{"compound": "FeSb₂", "space_group": "Pnnm", "method": "r2SCAN", "magnetic moment [μ_B/atom]": 0.14}